Simulation summary

Sr$_5$Rh$_2$Zn$_5$ [C2/m, monoclinic]
functional: r2SCAN
average Sr Bader charge: 1.29 e
average Rh Bader charge: -1.38 e
average Zn Bader charge: -0.74 e

Ti$_2$VMo$_3$ [Cmmm, orthorhombic]
functional: r2SCAN
bare Drude plasma energy: 6.09 eV
minimum unscreened plasma energy over polarizations: 5.63 eV
lowest plasmon energy: 10.98 eV
plasmonic FOM (−Re ε/Im ε) at 633 nm: 0.03
solar energy absorption of an opaque layer: 32 %
visible light transmittance of a 10 nm film: 18 %

EuCl2F [C2/c]
functional: r2SCAN
opposite-spin valence band edge below the VBM: 0.15 eV
opposite-spin conduction band edge above the CBM: 4.09 eV

Sc$_2$Co$_3$Al$_9$ [Cmcm, orthorhombic]
functional: r2SCAN
CIELAB lightness: 77
a* value: 0.00
CIELAB yellow-blue coordinate b*: -1
CIELAB chroma C*: 1